Simulation summary

formula & case & theory & remark & result \\
\hline
diamond-cubic Si (Fd-3m) with 3.12% of its atoms replaced by Mg (1.5×10²¹ cm⁻³) & periodic charge-neutral doping, pristine r2SCAN lattice constants, SOC not included & r2SCAN meta-GGA & not checked against measurements; its carriers are neither clearly free nor bound; the valence band edge is ill-defined & calculated mean energy of the impurity band in the gap (above the valence band edge) 0.17 eV; calculated bottom of the impurity band in the gap (above the valence band edge) -0.09 eV; calculated top of the impurity band in the gap (above the valence band edge) 0.51 eV; filling of the impurity band in the gap 39 %; share on Mg of the impurity band in the gap 5 %; share on Mg's neighbors of the impurity band in the gap 36 % \\
As-doped ZnO (P63mc, 2.78% of Zn sites substituted, 1.2×10²¹ cm⁻³) & neutral-dopant supercell, cell held at the pristine r2SCAN lattice, mirror-only site symmetry, spin-orbit coupling omitted & r2SCAN meta-GGA & not checked against measurements; another form is close in energy, and other methods may prefer it & calculated mean energy of the impurity band in the gap (above the valence band edge) 0.34 eV; calculated bottom of the impurity band in the gap (above the valence band edge) 0.11 eV; calculated top of the impurity band in the gap (above the valence band edge) 0.44 eV; filling of the impurity band in the gap 100 %; share on As of the impurity band in the gap 12 %; share on As's neighbors of the impurity band in the gap 62 % \\
carbon-doped GaSb (F-43m) with a dopant concentration of 2.7×10²⁰ atoms/cm³ (1.56% of the gallium replaced) & non-SOC calculation, ordered array of charge-neutral dopants, undoped r2SCAN+rVV10 cell parameters & r2SCAN meta-GGA & not checked against measurements & calculated mean energy of the impurity band in the gap (above the valence band edge) 0.39 eV; calculated bottom of the impurity band in the gap (above the valence band edge) 0.00 eV; calculated top of the impurity band in the gap (above the valence band edge) 0.52 eV; filling of the impurity band in the gap 50 %; share on C of the impurity band in the gap 12 %; share on C's neighbors of the impurity band in the gap 35 % \\